DFT results

Within rev-vdW-DF2, Ti(HBr)(NH)Br3 adsorbed on N/Ti-terminated TiN(100) is found to have a Ti-N bond length within the adsorbate of 1.84 Å and a N-H bond length within the adsorbate of 1.02 Å.